{"formula": "Ca7CrO16V8", "sg": "P1", "xc": "hybrid DFT (HSE06)", "theoretical band-gap energy [eV]": 2.8}